Computed values

Q: What does HSE06-D3(BJ)//r2SCAN+rVV10 give for the reaction BH3(g) → BH2* + H* (dissociative adsorption; BH2 goes to the Ge atom and H to the Si atom) at the two atoms of one dimer (bare Si and bare Ge) on clean Si(001)-(2×1) surface (2.36 nm² surface cell) (remark: not checked against measurements)?
A: The E_ads before reaction (negative = bound) is -1.80 eV.

Q: What does HSE06-D3(BJ)//r2SCAN+rVV10 give for the reaction SiHCl(g) → SiHCl* (addition to dangling bonds; the Si atom bridges the two sites) at the two atoms of one dimer (bare Si and bare Si) on otherwise H-covered Si(001) with a (2×1) reconstruction (2.36 nm² surface cell) (remark: not checked against measurements; one of the step's bonds has already formed)?
A: The E_ads before reaction (negative = bound) is -2.20 eV.

Task: estimate the HSE06-D3(BJ)//r2SCAN+rVV10 result for the ligand transfer F* + Hhfac → hfac* + HF, which hands hfac to a top Hf atom (originally bonded to 6 F) on a-HfF4 (1.39 nm² surface cell) (remark: not checked against measurements; one site of one small amorphous model).
Answer: E_ads before reaction (negative = bound) -1.26 eV, energy of the adsorbed products relative to the separated reactants, before desorption 0.18 eV and reaction energy ΔE = E(separated products) − E(separated reactants), lowest-energy surface structure found -0.61 eV

Task: estimate the r2SCAN+rVV10 result for the reaction Ge2H6(g) → GeH3* + GeH3* (dissociative adsorption) at the two atoms of one dimer (bare Si and bare Si) on Si(001)-(2×1) with H on the surrounding sites and one Ga atom in the nearest non-bonded equivalent top-layer site (H-free Ga, 2.36 nm² cell) (remark: not checked against measurements).
Answer: E_ads before reaction (negative = bound) -0.64 eV and ΔE_rxn from the separated reactants to the product -2.70 eV

Task: estimate the RPBE//r2SCAN+rVV10 result for the etch step (*CH2)SiF2(CH3) + H2O(g) → *CH3 + SiF2(CH3)(OH)(g) (H2O breaking the last Si-C back bond) on α-cristobalite SiO2(101) with 4.9 single silanols per nm² (1.63 nm² cell) (remark: not checked against measurements).
Answer: adsorption energy E_ads before reaction (negative = exothermic) -0.32 eV, energy of the separated products relative to the separated reactants -1.02 eV, ΔE_rxn (separated reactants → separated products, best site found) -1.06 eV, reaction energy ΔEr (free reactants to adsorbed products, desorption excluded) -0.80 eV and energy required to desorb the volatile reaction product -0.21 eV

Q: What does RPBE//r2SCAN+rVV10 give for the reaction PH3(g) → PH2* + H* (dissociative adsorption) at the two atoms of one dimer (bare Ge and bare Ge) on clean strained-Ge (001) surface (2×1, −1.5% in-plane strain) (2.48 nm² surface cell) (remark: not checked against measurements)?
A: The E_ads before reaction (negative = bound) is -0.39 eV and the ΔE_rxn from the separated reactants to the product is -0.80 eV.

Task: estimate the RPBE//r2SCAN+rVV10 result for the ligand transfer O* + SF4 → O-SF3* + F*, which hands F to a top Mo atom (originally bonded to 6 O) on clean α-MoO3(010) surface (1.29 nm² surface cell) (remark: not checked against measurements; the slab may be too thin).
Answer: E_ads before reaction (negative = bound) 0.31 eV, ΔE from the separated reactants to the product 1.24 eV and reaction energy from the separated reactants to the product, at the best site found 0.98 eV

Task: estimate the RPBE//r2SCAN+rVV10 result for the reaction AsH3(g) + H* → AsH2* + H2(g) (exchange with a surface group; the molecule's H atom bonds to the surface group's H atom, and the rest of the molecule stays on the surface) at a surface P atom on H-capped GaP(001)-2×2 (every dimer bearing a single H, lateral cell area of 1.18 nm²) (remark: not checked against measurements).
Answer: E_ads before reaction (negative = bound) 0.17 eV, overall reaction energy, from separated reactants to separated products 0.61 eV, E(adsorbed products) − E(separated reactants), before desorption 0.61 eV and energy needed to release the adsorbed product into the gas phase 0.00 eV

Task: estimate the RPBE//r2SCAN+rVV10 result for the reaction (O)2Zr(C5H5)(NMe2)* + H2O → (O)2Zr(C5H5)(OH)* + HNMe2 (co-reactant's ligand exchange; following O-H* + ZrCp(NMe2)3 → O-Zr(C5H5)(NMe2)2* + HNMe2 and then O-H* + O-Zr(C5H5)(NMe2)2* → (O)2Zr(C5H5)(NMe2)* + HNMe2; the grafted Zr is bonded to three O of the surface) on hydroxylated monoclinic ZrO2(-111), with 4.5 bridging OH per nm² (1.33 nm² cell) (remark: not checked against measurements).
Answer: E_ads before reaction (negative = bound) -0.45 eV, overall reaction energy, from separated reactants to separated products -1.26 eV, reaction energy from separated reactants to separated products, best site found -1.26 eV, E(adsorbed products) − E(separated reactants), before desorption -1.30 eV and energy needed to release the adsorbed product into the gas phase 0.04 eV

Q: What does ωB97M-V//r2SCAN+rVV10 give for the etch step CF4(g) → CF3 (on 1 O) + F (on 1 Ti) (CF4 breaking its C-F bond) on unmodified anatase TiO2(101) (1.16 nm² surface cell) (remark: not checked against measurements)?
A: The E_ads before reaction (negative = bound) is -0.30 eV and the ΔE from the separated reactants to the product is -1.35 eV.

Task: estimate the ωB97M-V//r2SCAN+rVV10 result for the ligand transfer F* + BBr3 → Br* + BFBr2, which hands Br to a top Zn atom (originally bonded to 4 F and 1 O) on fluorinated wurtzite ZnO(10-10), with 11.9 F per nm² (1.34 nm² cell) (remark: not checked against measurements; the surface is metastable, as it has a lower form).
Answer: E_ads before reaction (negative = bound) -1.24 eV, net reaction energy including product desorption, relative to the separated reactants -1.41 eV, energy of the adsorbed products relative to the separated reactants, before desorption -2.43 eV and energy of the desorbed gaseous product relative to its adsorbed state 1.02 eV

Q: What does rev-vdW-DF2//r2SCAN+rVV10 give for the reaction Ti(NMe2)4 → Ti(NMe2)3* + NMe2* (dissociative adsorption) on pristine W(110) surface (1.13 nm² surface cell) (remark: not checked against measurements)?
A: The E_ads before reaction (negative = bound) is -3.28 eV, the ΔE_rxn from the separated reactants to the product is -2.97 eV and the reaction energy at the most stable site found, from separated reactants to product is -3.79 eV.

Task: estimate the HSE06-D3(BJ)//r2SCAN+rVV10 result for the ligand transfer Cl* + Al(CH3)3 → CH3* + AlCl(CH3)2, which hands CH3 to a top Mg atom (originally bonded to 5 Cl) on MgCl2(10-14) (1.56 nm² cell) (remark: not checked against measurements).
Answer: E_ads before reaction (negative = bound) -1.20 eV and net reaction energy including product desorption, relative to the separated reactants 0.92 eV

Q: What does rev-vdW-DF2//r2SCAN+rVV10 give for the reaction PH3(g) → PH2* + H* (dissociative adsorption; PH2 goes to the Si atom and H to the Sn atom) at the two atoms of one dimer (bare Si and bare Sn) on clean Si(001)-(2×1) surface (2.36 nm² surface cell) (remark: not checked against measurements)?
A: The E_ads before reaction (negative = bound) is -1.24 eV, the ΔE_rxn from the separated reactants to the product is -1.28 eV and the reaction energy at the most stable site found, from separated reactants to product is -1.41 eV.

Task: estimate the r2SCAN+rVV10 result for the reaction O-In(NMe2)2* + H2O → O-In(NMe2)(OH)* + HNMe2 (co-reactant's ligand exchange; following O-H* + In(NMe2)3 → O-In(NMe2)2* + HNMe2; the grafted In is bonded to one O and one OH of the surface) on amorphous InGaZnO4 with 6.9 OH per nm² (1.16 nm² cell) (remark: not checked against measurements; one patch of a glass that a learned potential made).
Answer: E_ads before reaction (negative = bound) -0.72 eV, overall reaction energy, from separated reactants to separated products -0.01 eV, reaction energy from separated reactants to separated products, best site found -0.31 eV, E(adsorbed products) − E(separated reactants), before desorption -1.49 eV and energy needed to release the adsorbed product into the gas phase 1.48 eV

Task: estimate the rev-vdW-DF2//r2SCAN+rVV10 result for the reaction AsH2C(CH3)3(g) → AsHC(CH3)3* + H* (dissociative adsorption; AsHC(CH3)3 goes to the In atom and H to the P atom) at the two atoms of one dimer (bare In and bare P) on clean InP(001)-2×4 with mixed dimers (2.77 nm² cell) (remark: not checked against measurements).
Answer: E_ads before reaction (negative = bound) -0.74 eV and ΔE_rxn from the separated reactants to the product -0.99 eV